Computed values

1. Ti<sub>2</sub>Ca<sub>2</sub>O<sub>5</sub> (P4/mmm): LAK ΔE<sub>f</sub> -3.17 eV atom⁻¹
2. AlZnTi (P6<sub>3</sub>/mmc): DFT-PBEsol ΔE<sub>f</sub> -0.33 eV atom⁻¹
3. BiHfBa<sub>2</sub>O<sub>6</sub> (R-3): DFT-r2SCAN ΔE<sub>f</sub> -2.83 eV atom⁻¹
4. Fe<sub>2</sub>Lu<sub>2</sub>O<sub>3</sub>Se<sub>2</sub> (I4/mmm): DFT-HSE06 (remark: doubtful: it includes the strain energy of another functional's geometry) ΔE<sub>f</sub> -2.18 eV atom⁻¹
5. AgIn8 (I4/mmm): PET-OMAD-S (machine-learned potential) ΔE<sub>f</sub> 0.03 eV atom⁻¹
6. ZrAg<sub>2</sub>Ba<sub>2</sub>Se<sub>4</sub>S (Cm): BLYP (remark: doubtful: it includes the strain energy of another functional's geometry) ΔE<sub>f</sub> -1.40 eV atom⁻¹
7. Y5ScGa2O2 (Amm2): SOGGA (remark: doubtful: it includes the strain energy of another functional's geometry) ΔE<sub>f</sub> -1.52 eV atom⁻¹
8. magnesium orthosilicate (Mg<sub>2</sub>SiO<sub>4</sub>) (P-3m1): DFT-HSE06 ΔE<sub>f</sub> -2.91 eV atom⁻¹ [measured: Mg2SiO4 (forsterite, Pnma): formation enthalpy -2178 kJ/mol (298 K)]
9. Al<sub>7</sub>Ir (Fm-3m): SevenNet-0 (machine-learned potential) ΔE<sub>f</sub> -0.21 eV atom⁻¹
10. Al<sub>3</sub>GaBSb<sub>5</sub> (R3m): DFT-r2SCAN ΔE<sub>f</sub> -0.02 eV atom⁻¹
11. Mo<sub>2</sub>TaS<sub>4</sub> (C2/m): MS-PBEl ΔE<sub>f</sub> -0.61 eV atom⁻¹
12. TiHf<sub>3</sub>S<sub>2</sub>Se<sub>6</sub> (C2/m): HSE06+D3(BJ) (remark: doubtful: it includes the strain energy of another functional's geometry) ΔE<sub>f</sub> -1.54 eV atom⁻¹
13. Mg2Y3Sn (P-3m1): PET-OMat-S (machine-learned potential) ΔE<sub>f</sub> -0.35 eV atom⁻¹
14. Pd<sub>5</sub>Mn<sub>3</sub> (P4/mmm), moments aligned ferromagnetically: BEEF-vdW (remark: doubtful: it includes the strain energy of another functional's geometry) ΔE<sub>f</sub> -0.23 eV atom⁻¹
15. SrGeSb<sub>2</sub>O<sub>8</sub> (C2/m): AM05 (remark: doubtful: it includes the strain energy of another functional's geometry) ΔE<sub>f</sub> -1.54 eV atom⁻¹
16. Cd<sub>2</sub>Pb<sub>3</sub>S<sub>5</sub> (R-3m): DFT-r2SCAN ΔE<sub>f</sub> -0.68 eV atom⁻¹
17. Fe<sub>6</sub>Mn (C2/m): DFT-HSE06 (remark: not the ground state; doubtful: it relaxed to a cell whose proportions differ from the given one's by over 8%) ΔE<sub>f</sub> 0.08 eV atom⁻¹
18. AuRhZr (I4mm): DFT-PBEsol ΔE<sub>f</sub> -0.68 eV atom⁻¹
19. NiPtIr<sub>2</sub> (Cmcm): DFT-HSE06 (remark: doubtful: it includes the strain energy of another functional's geometry) ΔE<sub>f</sub> 0.16 eV atom⁻¹
20. Ag<sub>6</sub>Ni (I4/mmm): DFT-r2SCAN (remark: doubtful: it includes the strain energy of another functional's geometry) ΔE<sub>f</sub> 0.10 eV atom⁻¹
21. Hf3PtS6Se2 (C2/m): r²SCAN+rVV10 ΔE<sub>f</sub> -1.41 eV atom⁻¹
22. CdPt<sub>2</sub>Sc (P4/mmm): MACE-MPA-0 (machine-learned potential) ΔE<sub>f</sub> -0.88 eV atom⁻¹
23. OsCs<sub>3</sub>S<sub>4</sub> (I4/mmm): DFT-HSE06 (remark: doubtful: it includes the strain energy of another functional's geometry) ΔE<sub>f</sub> -0.56 eV atom⁻¹
24. Al<sub>6</sub>AsP<sub>5</sub> (Cm): PET-MAD-S 1.6 (machine-learned potential) ΔE<sub>f</sub> -0.71 eV atom⁻¹